Computed values

ωB97M-V//ωB97X-D3(BJ) run on gas-phase dissociation MoCl(PMe3)2⁺ → Mo(PMe3)2 + Cl⁺ (remark: not checked against measurements) finished: dissociation energy at 0 K = 12.73 eV
ωB97M-V/SMD//B3LYP-D4 run on Si-Si scission by HF(aq) (Si model cluster: SiH2(OH)-Si(SiH3)3), explicit solvation by 3 further H2O, 1 mol dm⁻³ etchant, by an associative mechanism (remark: this method missed its lab check) finished: electronic energy of the reactant complex relative to the separated reactants = -36.8 kJ/mol, electronic energy of the first transition state relative to the separated reactants (Si-F forms and 2 H transfers) = -10.3 kJ/mol, electronic energy of the first intermediate relative to the separated reactants (adduct) = -18.1 kJ/mol, electronic energy of the second intermediate relative to the separated reactants (with the bond broken and a new group on the center) = -21.2 kJ/mol, electronic energy of the third transition state relative to the separated reactants (H transfer) = -16.0 kJ/mol, electronic energy of the product complex relative to the separated reactants = -135.9 kJ/mol
r²SCAN on HSE06 geometries run on ordered Hf0.5Zr0.5O2 (space group Pc, No. 7), Cu at the Hf position (Cu_Hf), polar orthorhombic phase, Hf and Zr in alternate (001) planes, charge -2, spin 1/2, about C1 symmetry, nucleus: O with 1 Cu at 1.99 Å, 1 Hf at 2.08 Å and 1 Zr at 2.09 Å, 1.99 Å from the atom with the most spin, mean of 2 alike (remark: the sign means little, as η is near 1) finished: quadrupole coupling eQVzz/h of ¹⁷O = -2.78 MHz
r²SCAN+rVV10 run on low-k organosilicate glass (SiCOH) with a 2:3 CH3:Si ratio (Si27C18O45H54 supercell), reaction Si-O + NH3 → Si-NH2 + H-O of one molecule with one Si-O bond, for one 1.63 Å Si–O bond chosen for its low-energy transition state, attacked Si coordinated by 4 O, leaving O by 2 Si, Si–O–Si angle 126° (remark: the glass is a bond-switching model) finished: zero-point correction to the energy of the molecule beside the bond before it reacts (relative to the free gas and the empty glass) = 0.05 eV, zero-point correction to the transition-state energy (relative to the free gas and the empty glass) = 0.05 eV, zero-point correction to the reaction energy (from the free gas and the empty glass) = 0.07 eV